La4Pd12Si [No. 229]
functional: r²SCAN
C11: 170 GPa
C12: 101 GPa
C44: 21.4 GPa

La2AgBiS5 [No. 62]
functional: r²SCAN
average Bader volume of Ag: 20.2 Å3
average Bader volume of La: 21.0 Å3
average Bader volume of Bi: 21.5 Å3
average Bader volume of S: 26.3 Å3

LiCaMgSiN3 [C2/m]
functional: r²SCAN+SOC
SOC-induced valence-band spin splitting: 0.00 meV
valence-band spin-splitting coefficient α: 0.00 eV Å
CB spin splitting: 0.00 meV
coefficient α of the linear-in-k spin splitting in the conduction band: 0.00 eV Å

Cs2CdH4 [No. 62]
functional: r²SCAN
V/N: 24 Å3/atom

HgNbI6 [No. 12]
functional: r²SCAN+rVV10
valence-band density-of-states effective mass: 5.0 mₑ
300 K effective density of valence-band states NV: 2.8e+20 cm^-3
energy offset ΔE to the next same-spin valence band: 0.03 eV

SbBO3 [No. 15]
functional: r²SCAN+rVV10
magnitude of e²qQ/h at the B site: 2.66 MHz
highest zero-field quadrupole resonance frequency of the B nuclei: 1.34 MHz

ScHfSb [No. 139]
functional: r²SCAN
magnitude of e²qQ/h at the Hf site: 894 MHz
highest zero-field quadrupole resonance frequency of the Hf nuclei: 191 MHz
Vzz at the Sb nucleus: -0.18 ×10²¹ V/m²
asymmetry parameter of the electric field gradient at Sb: 0.00
magnitude of e²qQ/h at the Sb site: 2.33 MHz
highest zero-field quadrupole resonance frequency of the Sb nuclei: 0.700 MHz

AgAuTe [No. 12]
functional: r²SCAN+rVV10
Ag 4d partial density of states at the Fermi level per eV per Ag atom: 0.030
Au 5d partial density of states at the Fermi level per eV per Au atom: 0.034
Te 5s partial density of states at the Fermi level per eV per Te atom: 0.003
Te 5p partial density of states at the Fermi level per eV per Te atom: 0.19